Task: estimate the r²SCAN result for the Si-vacancy pair (Si_Ga–Vac_In) in indium gallium zinc oxide (InGaZnO4) (space group P2/m, No. 10) (with its cations ordered, on the In site with 6 O neighbours at a mean 2.19 Å, net spin 1 μB at charge -1 and 0 μB at charge -2) (remark: such energies were too low in their lab check).
Answer: vertical emission energy if radiative (electron capture at charge -1) 0.94 eV and vertical photoionization energy (hole release from charge -1) 0.86 eV

Q: What does r2SCAN on HSE06 geometries give for Mn on Ga's site next to S on N's site in wurtzite GaN (space group P63mc) (charge +1, spin 2, about Cs symmetry, nucleus: S with 3 Ga at 2.24 to 2.26 Å and 1 Mn at 2.34 Å, part of the defect, 2.34 Å from the atom with the most spin) (remark: the isotropic part lacks core polarization)?
A: The isotropic ³³S hyperfine coupling a is 13.5 MHz and the axial ³³S hyperfine coupling b (A∥ = a + 2b) is 1.30 MHz.

Q: What does binary-encounter-Bethe (BEB) theory on G0W0 levels//ωB97X-D3(BJ) give for gaseous SiMe(NMe2)3 (name: tris(dimethylamino)(methyl)silane) (remark: this method missed its lab check)?
A: The peak total electron-impact ionization cross section is 32.7 Å².

Q: What does rev-vdW-DF2 give for the band of the O-H stretch of hydrogen-bonded OH bonded to Si (the 3rd highest in wavenumber of 3 such; one mode per cell) at the reacting site after the step O-H* + SiMe3(NEt2) → O-SiMe2(NEt2)* + CH4 on amorphous SiO2 with a surface OH density of 4.1 nm⁻² (1.5 nm² cell) (remark: one small patch, and a learned potential made the glass; the product may have lower forms)?
A: The mean length of the stretching bonds is 1.029 Å.